DFT results

[MACE-MPA-0 (machine-learned potential)] Hf₄Pd (I4/mmm): elastic constant C44 = 61.09 GPa, Poisson's ratio (Hill average) = 0.343, longitudinal speed of sound in a polycrystal = 3.688 km/s, transverse speed of sound in a polycrystal = 1.805 km/s, elastic Debye temperature = 220.1 K
[PET-MAD-S 1.6 (machine-learned potential)] SrMg₂PtGe (I4mm): elastic constant C44 = 27.31 GPa, Poisson's ratio (Hill average) = 0.295, longitudinal speed of sound in a polycrystal = 4.045 km/s, transverse speed of sound in a polycrystal = 2.180 km/s, elastic Debye temperature = 256.7 K
[MACE-MPA-0 (machine-learned potential)] Sr3As2P (P-62m): elastic constant C44 = 29.56 GPa, highest zone-centre vibration of the computed cell = 358.2 cm⁻¹, Poisson's ratio (Hill average) = 0.250, longitudinal speed of sound in a polycrystal = 4.301 km/s, transverse speed of sound in a polycrystal = 2.482 km/s, elastic Debye temperature = 264.0 K
[PET-OMat-S (machine-learned potential)] Hf₂FePtSb₂ (I4̄2d): elastic constant C44 = 68.53 GPa, Poisson's ratio (Hill average) = 0.284, longitudinal speed of sound in a polycrystal = 4.444 km/s, transverse speed of sound in a polycrystal = 2.442 km/s, elastic Debye temperature = 297.9 K
[hybrid DFT (HSE06)] Ba₂Ag₆In (P3̄m1): elastic constant C44 = 21.13 GPa, highest zone-centre vibration of the computed cell = 117.4 cm⁻¹, Poisson's ratio (Hill average) = 0.379, longitudinal speed of sound in a polycrystal = 2.776 km/s, transverse speed of sound in a polycrystal = 1.226 km/s, elastic Debye temperature = 139.6 K
[PET-OMAD-S (machine-learned potential)] ScTiP (P4/nmm): elastic constant C44 = 82.42 GPa, Poisson's ratio (Hill average) = 0.276, longitudinal speed of sound in a polycrystal = 6.925 km/s, transverse speed of sound in a polycrystal = 3.850 km/s, elastic Debye temperature = 505.3 K
[MACE-MPA-0 (machine-learned potential)] BaAg₄Zn (P6̄m2): elastic constant C44 = 18.60 GPa, Poisson's ratio (Hill average) = 0.338, longitudinal speed of sound in a polycrystal = 3.064 km/s, transverse speed of sound in a polycrystal = 1.517 km/s, elastic Debye temperature = 177.7 K
[MACE-MPA-0 (machine-learned potential)] Ti₃TaMn₂ (P4/mmm): elastic constant C44 = 52.67 GPa, Poisson's ratio (Hill average) = 0.363, longitudinal speed of sound in a polycrystal = 5.303 km/s, transverse speed of sound in a polycrystal = 2.460 km/s, elastic Debye temperature = 337.5 K
[PET-OMat-S (machine-learned potential)] Fe₂Ir₃ (R3̄m): elastic constant C44 = 115.0 GPa, Poisson's ratio (Hill average) = 0.147, longitudinal speed of sound in a polycrystal = 4.466 km/s, transverse speed of sound in a polycrystal = 2.873 km/s, elastic Debye temperature = 393.4 K
[PET-OMat-S (machine-learned potential)] Mn₂AuN (R3̄m): elastic constant C44 = 66.69 GPa, Poisson's ratio (Hill average) = 0.315, longitudinal speed of sound in a polycrystal = 4.478 km/s, transverse speed of sound in a polycrystal = 2.325 km/s, elastic Debye temperature = 339.2 K
[PET-OMat-S (machine-learned potential)] RhCo (P3m1): elastic constant C44 = 77.65 GPa, Poisson's ratio (Hill average) = 0.274
[PET-OMat-S (machine-learned potential)] RuPtNiAl₃ (P4mm): elastic constant C44 = 96.41 GPa, Poisson's ratio (Hill average) = 0.293, longitudinal speed of sound in a polycrystal = 5.704 km/s, transverse speed of sound in a polycrystal = 3.086 km/s, elastic Debye temperature = 431.4 K
[PET-MAD-S 1.6 (machine-learned potential)] HfTl2Ga (Fmmm): elastic constant C44 = 26.79 GPa, Poisson's ratio (Hill average) = 0.304, longitudinal speed of sound in a polycrystal = 3.087 km/s, transverse speed of sound in a polycrystal = 1.639 km/s, elastic Debye temperature = 195.9 K
[PET-OMat-S (machine-learned potential)] CoPt (P4/nmm): elastic constant C44 = 106.4 GPa, Poisson's ratio (Hill average) = 0.310, longitudinal speed of sound in a polycrystal = 4.568 km/s, transverse speed of sound in a polycrystal = 2.399 km/s, elastic Debye temperature = 336.4 K
[PET-OMAD-S (machine-learned potential)] Sc₅N₄ (R3̄m): elastic constant C44 = 46.85 GPa, Poisson's ratio (Hill average) = 0.269
[EAM (force field)] CoPt₈ (I4/mmm): elastic constant C44 = 92.54 GPa, Poisson's ratio (Hill average) = 0.382, longitudinal speed of sound in a polycrystal = 4.337 km/s, transverse speed of sound in a polycrystal = 1.894 km/s, elastic Debye temperature = 260.8 K
[EAM (force field)] MoFe₄ (I4/m): elastic constant C44 = 112.4 GPa, Poisson's ratio (Hill average) = 0.304, longitudinal speed of sound in a polycrystal = 5.878 km/s, transverse speed of sound in a polycrystal = 3.121 km/s, elastic Debye temperature = 448.5 K
[EAM (force field)] Ta₂W₃ (P4/mmm): elastic constant C44 = 127.8 GPa, Poisson's ratio (Hill average) = 0.306, longitudinal speed of sound in a polycrystal = 4.711 km/s, transverse speed of sound in a polycrystal = 2.489 km/s, elastic Debye temperature = 324.9 K; vs experimental value: Ta0.40W0.60 (alloy, A2 (bcc), Im-3m): Debye temperature = 317 K (calorimetric, low-temperature limit)
[PET-OMat-S (machine-learned potential)] Ta₂NbMo₃ (P4/mmm): elastic constant C44 = 41.39 GPa, Poisson's ratio (Hill average) = 0.378, longitudinal speed of sound in a polycrystal = 4.929 km/s, transverse speed of sound in a polycrystal = 2.185 km/s, elastic Debye temperature = 286.3 K
[MACE-MPA-0 (machine-learned potential)] TaCuZn₂ (P4/mmm): elastic constant C44 = 107.8 GPa, Poisson's ratio (Hill average) = 0.316, longitudinal speed of sound in a polycrystal = 4.512 km/s, transverse speed of sound in a polycrystal = 2.342 km/s, elastic Debye temperature = 320.7 K
[MACE-MPA-0 (machine-learned potential)] Ru₂CoNi (R3̄m): elastic constant C44 = 120.1 GPa, Poisson's ratio (Hill average) = 0.276, longitudinal speed of sound in a polycrystal = 6.269 km/s, transverse speed of sound in a polycrystal = 3.488 km/s, elastic Debye temperature = 497.2 K
[MACE-MPA-0 (machine-learned potential)] Hf3TiPd2 (P4mm): elastic constant C44 = 69.92 GPa, Poisson's ratio (Hill average) = 0.339, longitudinal speed of sound in a polycrystal = 4.211 km/s, transverse speed of sound in a polycrystal = 2.080 km/s, elastic Debye temperature = 262.0 K
[PET-OMat-S (machine-learned potential)] LaZrPd₂Sb₂ (P3̄m1): elastic constant C44 = 39.69 GPa, Poisson's ratio (Hill average) = 0.324, longitudinal speed of sound in a polycrystal = 4.094 km/s, transverse speed of sound in a polycrystal = 2.089 km/s, elastic Debye temperature = 246.4 K
[PET-MAD-S 1.6 (machine-learned potential)] Al₂MoO₆ (P4₂/mnm): elastic constant C44 = 148.6 GPa, Poisson's ratio (Hill average) = 0.245, longitudinal speed of sound in a polycrystal = 9.327 km/s, transverse speed of sound in a polycrystal = 5.423 km/s, elastic Debye temperature = 842.9 K